Calculated properties

DFT (PBEsol) predicts that Ba₂BiI (space group R3̄m) has a lowest optical phonon at the zone centre (negative if imaginary) of 54.22 cm⁻¹.
SevenNet-l3i5+D3(BJ) (machine-learned potential) gives Ca6SO2Br6 (space group P-31m) a lowest optical phonon at the zone centre (negative if imaginary) of 51.02 cm⁻¹.
MACE-MPA-0 (machine-learned potential) gives UFe₂P₂ (space group P4/nmm) (+1% equibiaxial strain in (001)) a lowest optical phonon at the zone centre (negative if imaginary) of 58.93 cm⁻¹.
DFT (PBEsol) gives RbLaO₂ (space group R3̄m) a lowest optical phonon at the zone centre (negative if imaginary) of 62.18 cm⁻¹, a mean electronic relative permittivity of 3.839, a long-wavelength refractive index (mean over directions) of 1.959 and a birefringence (extraordinary less ordinary index) of -0.164.
DFT (PBEsol) gives CsTlPdSe2 (space group Imm2) a lowest optical phonon at the zone centre (negative if imaginary) of 19.45 cm⁻¹.
DFT (PBEsol) gives CaSbO₃ (space group R3̄) a lowest optical phonon at the zone centre (negative if imaginary) of 134.7 cm⁻¹, a mean electronic relative permittivity of 5.754, an onset of strong absorption (10 per μm) of 2.024 eV, a reflectance at 589 nm of 30.85 %, a refractive index at 589 nm of 3.322 and an extinction coefficient at 589 nm of 0.733.
r2SCAN+D3(BJ) gives SnZrSe2Te2 (space group C2/m) (remark: doubtful: it relaxed to a cell whose proportions differ from the given one's by over 8%) a lowest optical phonon at the zone centre (negative if imaginary) of 29.30 cm⁻¹.
DFT (PBEsol) predicts that TiGaF₆ (space group R3̄) has a lowest optical phonon at the zone centre (negative if imaginary) of 97.65 cm⁻¹.
MACE-MPA-0 (machine-learned potential) gives Mg₂CuO₂Cl₂ (space group I4/mmm) a lowest optical phonon at the zone centre (negative if imaginary) of -125.8 cm⁻¹.
PET-OMat-S (machine-learned potential) predicts that CsSrH₃ (space group Pm3̄m) (+2% uniaxial deformation along [001]) has a lowest optical phonon at the zone centre (negative if imaginary) of 53.68 cm⁻¹.
PET-OMAD-S (machine-learned potential) gives Ag₂ZnS₂ (space group P2₁/c) a lowest optical phonon at the zone centre (negative if imaginary) of -30.33 cm⁻¹.
PET-OMat-S+D3(BJ) (machine-learned potential) predicts that C₉H₅N (space group P1̄) (at 1 GPa) has a lowest optical phonon at the zone centre (negative if imaginary) of 49.84 cm⁻¹.